Compound	Space group	Theory	Remark	Result
ScZrTiIn	P4/nmm, #129	DFT (r2SCAN)	-	maximum sphere-projected spin moment 0.78 Bohr magnetons
FrNpTe2	P6_3/mmc, #194	r2SCAN+rVV10	-	me* (DOS) 0.65 m₀; conduction-band effective DOS at 300 K 1.3e+19 cm⁻³; energy offset of the next same-spin conduction band 0.17 eV; energy separation to the opposite-spin conduction band minimum 0.42 eV; mh* 0.78 m₀; mh* (DOS) 0.58 m₀
HfRhCuSn	F-43m, #216	DFT (r2SCAN)	-	computed energy band gap 0.00 eV
Ce2Mn2C3	C2/m, #12	DFT (r2SCAN)	-	Ce 5d PDOS per atom integrated over occupied states 2.3; Ce 4f PDOS per atom integrated over occupied states 1.0; occupied Ce 4f band center relative to the Fermi level -0.85 eV; Mn 3d PDOS per atom integrated over occupied states 5.7; occupied Mn 3d band center relative to the Fermi level -2.75 eV; C 2p PDOS per atom integrated over occupied states 3.1
Cs4Pa3PuS12	Im-3m, #229	r2SCAN+rVV10	-	maximum sphere-projected spin moment 3.56 Bohr magnetons
IrAu2Sn4	C2/m, #12	DFT (r2SCAN)	-	energy width ΔE of the hyperbolic window 0.00 eV; mean imaginary dielectric constant ε₂ due to interband transitions at wavelengths of 800 to 2500 nm 42
Mg14GaSi	Amm2, #38	DFT (r2SCAN)	-	DOS at EF 0.37 per eV per atom
RbTlTe5	Cm	r2SCAN + SOC	-	spin splitting ΔEVB 0.00 meV; valence-band spin-splitting strength αv 0.20 eV Å; CB spin splitting 4 meV
MgRh2Si	Fm-3m	DFT (r2SCAN)	-	DOS at EF 0.24 per eV per atom
TiFeCo6	P4/mmm, #123	DFT (r2SCAN)	-	ε2^inter(3 eV) 18; ε2^inter(5 eV) 5.7
Hf3Re2Tl	P4/mmm, #123	DFT (r2SCAN)	-	reflectance at 450 nm 55 %; reflectance at 550 nm 53 %; reflectance at 633 nm 50 %; reflectance at 650 nm 50 %
ordered Ta0.5Nb0.5Cr2	F-43m, #216	DFT (r2SCAN)	-	elastic constant C11 330 GPa; elastic constant C12 212 GPa; elastic constant C44 86.5 GPa
MgTiZn2	P4/mmm, #123	DFT (r2SCAN)	-	wavelength of the reflectance dip 720 nm; minimum reflectance of the dip 50 %
LiThAsO	P4/nmm, #129	r2SCAN shifted to the HSE06 gap	-	refractive index in the long-wavelength limit 3.02; high-frequency relative permittivity 9.13; refractive index at 589 nm 3.46; Δn (long-wavelength limit) 0.313; Δn(589 nm) 0.388; absorption threshold for vertical transitions at α = 1 μm⁻¹ 1.31 eV
Pt3CuZn4	I4/mmm, #139	DFT (r2SCAN)	-	average volume per atom 13.8 A^3/atom
Ga2CrVO6	R3, #146	r2SCAN+U	-	bulk modulus B 229 GPa
BaYZn3CoO7	Cmc2_1, #36	hybrid DFT (HSE06)	-	computed minimum vertical gap between the valence and conduction bands 2.88 eV
K2PuSnBr8	P2/m	r2SCAN+rVV10	-	hole effective mass along [010] 2.0 m₀; hole effective mass along a direction 5° from [101] 4.2 m₀; m*h (∥ [10−1]) 19 m₀
Ti5NbMn6	Immm, #71	DFT (r2SCAN)	-	magnetic moment per atom 0.35 μB/atom
La4Fe3Al16	P4/mmm, #123	DFT (r2SCAN)	-	mean Bader basin volume V_Bader of La 22.0 Å^3; mean Bader basin volume V_Bader of Fe 25.9 Å^3; mean Bader basin volume V_Bader of Al 17.7 Å^3
Ba2SiP3	Cmce, #64	r2SCAN+rVV10	-	mean Bader basin volume V_Bader of Ba 27.3 Å^3; mean Bader basin volume V_Bader of Si 10.6 Å^3; mean Bader basin volume V_Bader of P 33.0 Å^3
Bi2ThO4Se	P4/mmm, #123	hybrid DFT (HSE06)	-	computed minimum vertical gap between the valence and conduction bands 1.49 eV; computed Eg (with SOC) 0.43 eV; computed lowest direct bandgap including spin-orbit interaction 1.01 eV
La2Pd4InGe3	P-4m2, #115	DFT (r2SCAN)	-	ΔEf -0.86 eV atom⁻¹
YMgPdCu	F-43m, #216	DFT (r2SCAN)	-	Y 4d projected DOS at the Fermi level (states/eV per Y atom) 1.20; Pd 4d projected DOS at the Fermi level (states/eV per Pd atom) 0.16; Cu 3d projected DOS at the Fermi level (states/eV per Cu atom) 0.082
Bi3ScSe6	P2_1/m, #11	r2SCAN+rVV10 shifted to the HSE06 gap	-	computed absorption onset relative to the band gap 0.28 eV; absorption threshold for vertical transitions at α = 10 μm⁻¹ 2.05 eV; direct-transition absorption coefficient α(589 nm) 14 per μm; limiting efficiency of a 0.5-micrometre-thick solar cell based on the direct absorption spectrum 23.5 %
Y2CuAu3Si4	P-4m2, #115	DFT (r2SCAN)	-	ε2^inter(0.5 eV) 25; ε2^inter(0.75 eV) 20; ε2^inter(1 eV) 21; ε2^inter(1.25 eV) 20; ε2^inter(1.5 eV) 18; ε2^inter(2 eV) 27
Rh2PtGe4	C2/m	DFT (r2SCAN)	-	average net Bader charge per Rh atom -0.49 e; average net Bader charge per Pt atom -0.74 e; average net Bader charge per Ge atom 0.43 e
La4PtAg3	P4/mmm, #123	DFT (r2SCAN)	metallic, and in good metals electrons carry most of the heat	ratio of bulk to shear moduli (K/G) 3.84; speed of sound (longitudinal) 3.16 km s⁻¹; transverse sound velocity 1.39 km s⁻¹; average acoustic velocity 1.57 km s⁻¹; Debye temperature 156 K; κ_min 0.37 W/(m K)
Cu2MnTeO6	R3, #146	r2SCAN+U	-	Te–O nearest-neighbor distance 1.93 Å; Cu–O nearest-neighbor distance 2.02 Å; Mn–O nearest-neighbor distance 2.09 Å
Cu2ZnTiS4	I-42m, #121	hybrid DFT (HSE06)	-	computed energy band gap 1.65 eV
Cs2GeOS2	C2/m	r2SCAN+rVV10	-	energy offset between the first and second valence bands 0.00 eV
SrMgBiF	P4/nmm	r2SCAN+rVV10	-	elastic constant C11 95.4 GPa; elastic constant C12 17.8 GPa; elastic constant C13 31.2 GPa; elastic constant C33 59.9 GPa; elastic constant C44 29.8 GPa; elastic constant C66 23.4 GPa